* aluminum orthoniobate [Cmmm], +2.4% biaxial strain in the (010) plane, other dimensions held: HSE06@PBE theoretical band gap 3.4 eV